DFT results

gas-phase electron-impact dissociative ionization TiCl2(NH2) + e⁻ → NH2⁺ + TiCl2 + 2e⁻
functional: ωB97M-V//ωB97X-D3(BJ)
remark: not checked against measurements
0 K thermochemical limit for the reaction: 14.90 eV

reaction C2F3Cl(g) + e⁻ → CFClCF⁺(g) + F(g) + 2e⁻, parent molecule: chlorotrifluoroethylene
functional: PBE0-D3(BJ)//ωB97X-D3(BJ)
remark: a ground state's spin is unsure
0 K thermochemical limit for the reaction: 14.88 eV

formation of the NH2⁺/RhCl2⁻ ion pair in electron collisions with free RhCl2(NH2) molecules
functional: r2SCAN-D4//ωB97X-D3(BJ)
remark: not checked against measurements; a ground state's spin is unsure
0 K thermochemical limit for the reaction: 10.21 eV

ionizing electron–SiF(SH) collision in the gas phase that yields the SiF cation, a neutral SH fragment and 2 free electrons
functional: r2SCAN-D4//ωB97X-D3(BJ)
remark: not checked against measurements
0 K thermochemical limit for the reaction: 11.29 eV